| Formula | Case | Method | Remark | Intrinsic activation energy of the surface step, from the adsorbed reactant [eV] |
|---|---|---|---|---|
| reaction RuO(PhEt)* → Ru(PhEt)* + O* on Ru(10-15) | PhEt: ethylbenzene | rev-vdW-DF2 | this method missed its lab check; the barrier may be too low, as DFT didn't follow the whole path | 0.20 |